First-principles data

amorphous indium gallium zinc oxide with an atomic ratio of In:Ga:Zn = 1:2:1, O atom (bonded to 3 Ga; 2.98 Å from the defect) at an O vacancy (charge 0; the missing O was bonded to 2 Ga and 1 Zn; nearest metals Ga at 1.5 Å, Ga at 1.6 Å, Zn at 2.1 Å, Zn at 3.4 Å and Ga at 3.5 Å)
functional: r2SCAN
remark: not checked against measurements; a learned potential made the glass; with the core hole its sign may differ
O 1s binding energy shift in the initial-state approximation, relative to the O mean in the pristine film: 0.17 eV
initial-state O 1s core-level shift (CLS) from the same atom's binding energy in the pristine structure: -0.15 eV

amorphous indium gallium zinc oxide with an atomic ratio of In:Ga:Zn = 5:1:3, O atom (bonded to 1 In and 3 Zn; to 2 In and 2 Zn without the defect; 3.04 Å from the defect) at interstitial H (charge -1; as a hydroxyl; nearest metals Zn at 2.4 Å, In at 2.5 Å, In at 2.6 Å, In at 2.9 Å and In at 3.1 Å)
functional: r2SCAN
remark: not checked against measurements; a learned potential made the glass; it may ionize in a larger cell; metals trap two of the electrons, and in HSE06 such forms are almost never as stable as charge +1; includes a lasting rearrangement of the glass; without the cell's charged background, about 0.2 eV higher per unit of positive charge; with the core hole its sign may differ
O 1s binding energy shift in the initial-state approximation, relative to the O mean in the pristine film: -0.34 eV
initial-state O 1s core-level shift (CLS) from the same atom's binding energy in the pristine structure: 0.06 eV

amorphous indium gallium zinc oxide with an atomic ratio of In:Ga:Zn = 5:1:6, O atom (bonded to 3 In; to 3 In and 1 Zn without the defect; 2.25 Å from the defect) at an O vacancy (charge +2; the missing O was bonded to 4 In; nearest metals In at 1.7 Å, In at 2.1 Å, In at 2.3 Å, In at 2.5 Å and Zn at 3.2 Å)
functional: r2SCAN
remark: not checked against measurements; a learned potential made the glass; includes a lasting rearrangement of the glass; without the cell's charged background, about 0.2 eV higher per unit of positive charge; with the core hole its sign may differ
O 1s binding energy shift in the initial-state approximation, relative to the O mean in the pristine film: -0.06 eV
initial-state O 1s core-level shift (CLS) from the same atom's binding energy in the pristine structure: 0.42 eV

amorphous oxide of In and Zn in the atomic ratio 1:3, O atom (bonded to 1 In and 3 Zn; 2.66 Å from the defect) at interstitial H (charge +1; as a hydroxyl; nearest metals Zn at 2.3 Å, Zn at 2.4 Å, Zn at 2.5 Å, Zn at 2.6 Å and Zn at 2.7 Å)
functional: r2SCAN
remark: not checked against measurements; a learned potential made the glass; without the cell's charged background, about 0.2 eV higher per unit of positive charge; with the core hole its sign may differ
O 1s binding energy shift in the initial-state approximation, relative to the O mean in the pristine film: -0.03 eV
initial-state O 1s core-level shift (CLS) from the same atom's binding energy in the pristine structure: 0.06 eV

reduced-density amorphous InGaZnO4 (ρ = 5.53 g cm⁻³), O atom (bonded to 3 Ga; to 4 Ga without the defect; 2.17 Å from the defect) at an O vacancy holding one H (charge +1; as H on metal; the missing O was bonded to 3 Ga and 1 Zn; nearest metals Ga at 2.1 Å, Zn at 2.2 Å, Ga at 2.4 Å, Ga at 2.5 Å and Ga at 3.1 Å)
functional: r2SCAN
remark: not checked against measurements; a learned potential made the glass; the structure isn't a minimum in HSE06; without the cell's charged background, about 0.2 eV higher per unit of positive charge; with the core hole its sign may differ
O 1s binding energy shift in the initial-state approximation, relative to the O mean in the pristine film: 0.89 eV
initial-state O 1s core-level shift (CLS) from the same atom's binding energy in the pristine structure: 0.49 eV

amorphous In-Ga-Zn oxide (In:Ga:Zn = 1:1:4), O atom (bonded to 1 Ga and 3 Zn; 2.90 Å from the defect) at an O vacancy holding one H (charge -1; as H on metal; the missing O was bonded to 4 Zn; nearest metals Zn at 1.9 Å, Zn at 2.1 Å, Zn at 2.1 Å, Zn at 2.8 Å and Zn at 3.0 Å)
functional: r2SCAN
remark: not checked against measurements; a learned potential made the glass; it may ionize in a larger cell; metals trap two of the electrons, and in HSE06 such forms are almost never as stable as charge +1; without the cell's charged background, about 0.2 eV higher per unit of positive charge; with the core hole its sign may differ
O 1s binding energy shift in the initial-state approximation, relative to the O mean in the pristine film: -0.03 eV
initial-state O 1s core-level shift (CLS) from the same atom's binding energy in the pristine structure: 0.05 eV

amorphous In-Ga-Zn oxide (In:Ga:Zn = 1:3:6), O atom (bonded to 1 Ga and 2 Zn; 3.90 Å from the defect) at interstitial H (charge +1; as a hydroxyl; nearest metals Ga at 2.4 Å, Zn at 2.4 Å, Zn at 2.6 Å, Ga at 3.2 Å and Zn at 3.4 Å)
functional: r2SCAN
remark: not checked against measurements; a learned potential made the glass; without the cell's charged background, about 0.2 eV higher per unit of positive charge; with the core hole its sign may differ
O 1s binding energy shift in the initial-state approximation, relative to the O mean in the pristine film: -0.43 eV
initial-state O 1s core-level shift (CLS) from the same atom's binding energy in the pristine structure: -0.07 eV

amorphous oxide of In and Zn in the atomic ratio 1:1, O atom (neighbours Zn at 1.92 Å (which has 4 O), Zn at 2.02 Å (4 O), Zn at 2.07 Å (4 O), In at 2.16 Å (5 O)), defect-free, quenched sample 1
functional: r2SCAN
remark: not checked against measurements; a learned potential made the glass
O 1s binding energy shift in the initial-state approximation, relative to the O mean in the pristine film: 0.38 eV